According to GGA-PBE, a neutral H interstitial defect in D022 VNi3 (I4/mmm, no. 139) (calculated in a cell of 36 atoms) has a density of electronic states g(E) within roughly 0.4 eV on either side of the Fermi level of 0.835 states/eV per atom.